Task: estimate the r²SCAN result for monoclinic SrCoC (P21/c).
Answer: 450 nm reflectance 41 %, 550 nm reflectance 45 %, 633 nm reflectance 45 % and 650 nm reflectance 44 %

Task: estimate the r²SCAN result for PdIn2Sn2 (I41/amd).
Answer: abs. cross section per particle volume (small sphere in water, 400–700 nm) 9.6 μm²/μm³ and abs. cross section per particle volume (small sphere in water, 700–1350 nm) 2.6 μm²/μm³